Q: What does harmonic transition-state theory on RPBE//rev-vdW-DF2 give for CF3CHCHC(CF3)O(a) → CF3CCHC(CF3)O(a) + H(a) on the Al-terminated (001) face of θ-CuAl2 (remark: the surface itself rearranges)?
A: The log10 of the backward rate constant in s⁻¹ (300 °C, per site at unit coverages) is 6.0.

Q: What does PBEsol on rescaled r2SCAN geometries give for a free-standing 0.86 nm diameter [10-10] nanowire of Ru in P63/mmc (20 atoms per repeat) (remark: not checked against measurements)?
A: The excess energy over the bulk crystal (0 K) is 1.461 eV/atom and the excess energy per nominal surface area (0 K) is 3.75 J/m².

Task: estimate the r2SCAN-D4//ωB97X-D3(BJ) result for the abstraction reaction MoOCl3 + SiH3 → MoOCl2 + SiH3Cl in the gas phase (remark: the same calculation in ωB97M-V missed its lab check on transition metals' reaction enthalpies).
Answer: reaction enthalpy at 298 K -97.8 kJ/mol

Q: What does LDA on r2SCAN geometries give for slip by 1/6[11-2] on (111) in BAs in F-43m (in the glide set, under 2% compressive biaxial strain in the plane) (remark: not checked against measurements)?
A: The unstable stacking fault energy (relaxed only along the normal) is 2623 mJ/m² and the fault energy after the whole slip (relaxed only along the normal) is -18.4 mJ/m².